DFT results

At the r²SCAN level, Cl substituting for O (next to 4 Be) in Be3CuO4 [Amm2] (1 in 16) (remark: doubtful) shows a DOS within ~0.4 eV of E_F of 0.154 states/eV per atom and a DOS spin polarization near E_F of -85.40 %.